First-principles data

compound	symmetry	functional	formation energy [eV per atom]
PdPt5Zn2	Pbam, orthorhombic	r²SCAN	-0.36
NiCu3	P63/mmc	r²SCAN	0.04
Au2GaTa2Se4	P3m1, trigonal	r2SCAN+rVV10	-0.57
AgCuAs2O6	C2/c, monoclinic	r²SCAN	-0.95
ErNiGa	Pnma, orthorhombic	r²SCAN	-0.69
LiBiCu2O4	P4/nmm, tetragonal	r²SCAN	-1.18
PtCuAl2	Fm-3m, cubic	r²SCAN	-0.69
C12H14CuO7P2	C2/c, monoclinic	r2SCAN+rVV10	-0.59
Na2Cu3(SeO3)4·4H2O	P21/c	r²SCAN	-1.04
Ti4ZnSn	C2/m, monoclinic	r²SCAN	-0.26
Ba2AgAu4Zn3	P-4m2, tetragonal	r²SCAN	-0.51
ScZrPSe	R3m, rhombohedral	r²SCAN	-1.65